DFT results

r2SCAN gives an In atom (with a share of the trapped electrons; neighbours O at 2.05, 2.14 and 2.18 Å; nearest metal In at 2.93 Å; 2.65 Å from the defect) at an O vacancy holding one H (charge -1; as H on metal; the missing O was bonded to 3 In and 1 Ga; nearest metals Ga at 2.0 Å, In at 2.2 Å, In at 2.3 Å, In at 2.7 Å and In at 3.0 Å) in amorphous InGaZnO4 of low density (5.53 g/cm³) (remark: a learned potential made the glass; metals trap two of the electrons, and in HSE06 such forms are almost never as stable as charge +1) a n_s(defect) − n_s(no defect) within the same atom's sphere of 0.10.